Calculated properties

1. silylated a-SiO₂ (OSiMe3: 2.1 nm⁻², OH: 2.1 nm⁻²), etch step (*O)3Si(OH) + HF(g) + NH3(g) → (*O)2SiF(OH) + *OH + NH3(g) (HF breaking the Si-O back bond, with NH3 as the proton's relay), scission of the 1.61 Å bond at the Si with starting Si-O bonds of 1.60, 1.61, 1.62 and 1.65 Å, in-plane cell area 1.45 nm²: HSE06-D3(BJ)//r2SCAN+rVV10 (remark: not checked against measurements; a better way to the gas may need less; one patch of a glass that a learned potential made; one site of one small amorphous model) desorption energy of the gaseous product 0.59 eV
2. clean In₀.₅Ga₀.₅As(110), etch step *AsH2 + *AsH → *As + AsH3(g) (AsH3 forming from AsH2 and a neighbouring AsH; once the site has reacted with 3 HCl), supercell cross-section 1.46 nm²: RPBE//r2SCAN+rVV10 (remark: not checked against measurements; includes a rearrangement after desorption; other bonds change too; the alloy is an ordered stand-in; the product's form varies between like surfaces) desorption energy of the gaseous product -0.95 eV
3. pristine RuO₂(110) surface, etch step *Ru + *OH + HCl(g) → *Ru-Cl + H2O(g) (HCl turning OH into H2O; once the site has reacted with 1 HCl), 1.18 nm^2 surface supercell: r2SCAN+rVV10 (remark: not checked against measurements; a better way to the gas may need less; r2SCAN+rVV10's magnetism here may be an artefact) desorption energy of the gaseous product 2.48 eV
4. (0001) surface of GaN with an Cl : top-Ga ratio of 3 : 4, etch step *GaCl2 + *N + HF(g) + HF(g) → *GaCl2-F + *N-H + HF(g), where F is shared with Ga and Ga (HF splitting its H-F bond over GaCl2 and N, with a second HF as the proton's relay), 1.05 nm^2 surface supercell: ωB97M-V//r2SCAN+rVV10 (remark: not checked against measurements; a better way to the gas may need less; other bonds change too; the polar slab has an unscreened field; the product isn't quite the equation's) desorption energy of the gaseous product 0.06 eV
5. Si(110) with a monolayer of H (one on each outermost Si atom), etch step (*Si)SiCl3 → *SiCl + SiCl2(g) (SiCl2 leaving; once the site has reacted with 2 HCl), supercell cross-section 1.25 nm²: r2SCAN+rVV10 (remark: this method missed its lab check on desorption; may include the relief of strain in an etched pit; other bonds change too) desorption energy of the gaseous product 0.38 eV
6. AlN(10-10), with one NH2 on each top Al and one H on each top N, reaction NH2* + H2O2 → OOH* + NH3 (surface group's replacement), 0.93 nm² cell: HSE06-D3(BJ)//r2SCAN+rVV10 (remark: not checked against measurements; includes a rearrangement after desorption; other bonds change too) desorption energy of the gaseous product -0.72 eV
7. hydroxylated anatase TiO₂ (001) surface, 4.7 terminal OH nm⁻², etch step *Ti + *OH + HCl(g) → *Ti-Cl + H2O(g) (HCl turning OH into H2O), 1.28 nm^2 surface supercell: HSE06-D3(BJ)//r2SCAN+rVV10 (remark: not checked against measurements; a better way to the gas may need less) desorption energy of the gaseous product 1.75 eV
8. Co(0001) with a terrace F coverage of 1.2 nm⁻², etch step *Co + *F → CoF(g) (the Co is an adatom, and takes F from the terrace), 0.84 nm^2 surface supercell: rev-vdW-DF2//r2SCAN+rVV10 (remark: not checked against measurements; its electronic state is in doubt; the open-shell product is less sure) desorption energy of the gaseous product (from its lowest adsorbed form found) 3.88 eV
9. (100)-oriented Si₀.₅Ge₀.₅ with every surface dimer passivated as Si–OH and Ge–H, on alternate sides of the dimer row, etch step (*GeH)(*Si)2Si(OH) + HF(g) + HF(g) → (*GeH)(*Si)SiF(OH) + *SiH + HF(g) (HF breaking the Si-Si back bond, with a second HF as the proton's relay), reacting Si initially bonded to O (1.66 Å), Si (2.35 Å), Si (2.36 Å) and Ge (2.47 Å), breaking the 2.35 Å bond, cell area 1.22 nm²: r2SCAN+rVV10 (remark: not checked against measurements; a better way to the gas may need less; one random arrangement of the alloy) desorption energy of the gaseous product 0.56 eV
10. β-Si₃N₄(0001) passivated by 6.0 NH₂ and 6.0 NH per nm², etch step (*N)2TiF2 + HF(g) + H2O(g) → (*N)TiF3 + *NH + H2O(g) (HF breaking the Ti-N back bond, with H2O as the proton's relay; once the site has reacted with 1 HF; Ti in place of the reacting Si atom; the site also has a dative bond to *NH2), 1.50 nm^2 surface supercell: r2SCAN+rVV10 (remark: not checked against measurements; a better way to the gas may need less) desorption energy of the gaseous product 0.55 eV
11. SnF4(001), ligand transfer F* + BCl3 → Cl* + BFCl2, which hands Cl to a top Sn atom (originally bonded to 6 F; already with 2 Cl in place of as many F), 1.65 nm² cell: HSE06-D3(BJ)//r2SCAN+rVV10 (remark: not checked against measurements; includes a rearrangement after desorption; the product has a lower form) desorption energy of the gaseous product -0.23 eV
12. CuCl(110), ligand transfer Cl* + HI → I* + HCl, which hands I to a top Cu atom (originally bonded to 3 Cl), 1.60 nm² cell: r2SCAN+rVV10 (remark: not checked against measurements; includes a rearrangement after desorption; the whole slab distorted, so it may not be the real surface) desorption energy of the gaseous product -0.16 eV
13. clean GaAs(110), etch step *Ga + *AsH2 + HBr(g) → *Ga-Br + AsH3(g) (HBr turning AsH2 into AsH3; once the site has reacted with 2 HBr), supercell cross-section 1.35 nm²: HSE06-D3(BJ)//r2SCAN+rVV10 (remark: not checked against measurements; a better way to the gas may need less) desorption energy of the gaseous product 1.22 eV